Simulation summary

formula; case; method; remark; Maxwellian electron-impact ionization rate coefficient at T_e = 2 eV [m³/s]; Maxwellian electron-impact ionization rate coefficient at T_e = 3 eV [m³/s]; Maxwellian electron-impact ionization rate coefficient at T_e = 5 eV [m³/s]; Maxwellian electron-impact ionization rate coefficient at T_e = 10 eV [m³/s]
gaseous VO(NH2)2; name: diamidooxovanadium; binary-encounter-Bethe (BEB) theory on G0W0 levels//ωB97X-D3(BJ); not checked against measurements; 3.1e-16; 2.4e-15; 1.5e-14; 7.6e-14